Simulation summary

vacancy-compensated Li-doped ZrO<sub>2</sub> in the antipolar Pbca structure, 6.25% Li on cation sites, 4.69% V_O on O sites, zero external stress, random alloy modelled by one Zr<sub>30</sub>Li<sub>2</sub>O<sub>61</sub> SQS by r2SCAN+rVV10 → mean atomic charge of Li from Bader analysis 0.91 e, mean atomic charge of Zr from Bader analysis 2.68 e, mean atomic charge of O from Bader analysis -1.35 e